Simulation summary

crystal, system, theory, remark, outward kinetic energy left to the HfO2 once it has escaped (estimated after a recoil of 23.8 eV) [eV], outward kinetic energy left to the HfO2 once it has escaped (estimated after a recoil of 33.51 eV) [eV]
"monoclinic HfO2(-111), starting from the bare surface, with 2 Cl put in place of O at 3.1 per nm²", "recoil ejection of Hf from the surface, Hf given momentum along the outward surface normal, 5 Hf-O and 1 Hf-Cl bonds to the rest of the surface, Δz = 2.63 Å below the highest atom, 1.31 nm² cell, 0 K", r2SCAN molecular dynamics, not checked against measurements, 0.93, 10.41